crystal	space group	system	theory	remark	result
magnesium diselenite	Pbcn, #60	native Mg interstitial, in the growth environment that most promotes this defect	r2SCAN with HSE06 band edges	further charges may be stable	formation energy (charge +2, Fermi level at VBM) -0.39 eV; formation energy (charge +1, Fermi level at VBM) 1.58 eV; formation energy (charge 0, Fermi level at VBM) 3.62 eV
α-PbO2-type GeO2	Pbcn	Cl on O's site, in the growth that favours it most	r2SCAN with HSE06 band edges	-	formation energy with the Fermi level at midgap 2.84 eV
ordered ZnSe₀.₇₅S₀.₂₅	P-43m, #215	migration of the Zn vacancy, ion charge: 2, path: the easiest	r2SCAN on a learned potential's paths	-	migration barrier E_m 1.16 eV
o-hafnium oxide	Pca2₁, #29	Ti-for-Hf substitution neighboring a Sr-for-Hf substitution	PBE0	the host may rearrange around Sr_Hf–Ti_Hf(+2); the host may rearrange around Sr_Hf–Ti_Hf(+1)	(2+/+) defect level above the top of the valence band 0.89 eV